Simulation summary

Formula, Space group, Case, Theory, Remark, Result
zincblende GaAs, -, "defect pair of Te incorporated on the As sublattice and the H interstitial (Te(As)–H(i)), minimum-energy configuration at every charge state", DFT-HSE06, the pair may not be bound, "lowest principal value of the elastic dipole (positive if it expands the crystal) (charge +2, Fermi level at the valence band top) 10.9 eV; middle principal value of the elastic dipole (positive if it expands the crystal) (charge +2, Fermi level at the valence band top) 11.6 eV; highest principal value of the elastic dipole (positive if it expands the crystal) (charge +2, Fermi level at the valence band top) 14.9 eV"
wurtzite AlN, P63mc, "Be on Al's site next to a vacancy of Al, in its lowest form at each charge", DFT-HSE06, the spin is unsure; the pair may not be bound; not checked against measurements, "lowest principal value of the elastic dipole (positive if it expands the crystal) (charge -2, Fermi level at the valence band top) -10.5 eV; middle principal value of the elastic dipole (positive if it expands the crystal) (charge -2, Fermi level at the valence band top) 7.6 eV; highest principal value of the elastic dipole (positive if it expands the crystal) (charge -2, Fermi level at the valence band top) 10.2 eV"
rutile SnO2, P42/mnm, "Tc on Sn's site, in its lowest form at each charge", DFT-HSE06, the supercell may bias an open shell's anisotropy; not checked against measurements, "lowest principal value of the elastic dipole (positive if it expands the crystal) (charge +1, Fermi level at the valence band top) -9.0 eV; middle principal value of the elastic dipole (positive if it expands the crystal) (charge +1, Fermi level at the valence band top) -7.1 eV; highest principal value of the elastic dipole (positive if it expands the crystal) (charge +1, Fermi level at the valence band top) -3.4 eV"
3C-SiC, -, "defect pair of Sb incorporated on the Si sublattice and a Si monovacancy (Sb(Si)–V(Si)), minimum-energy geometry along the jump path", DFT-r2SCAN, not checked against measurements, lowest principal value of the elastic dipole (positive if it expands the crystal) (charge 0) -23.7 eV; middle principal value of the elastic dipole (positive if it expands the crystal) (charge 0) 5.8 eV; highest principal value of the elastic dipole (positive if it expands the crystal) (charge 0) 14.2 eV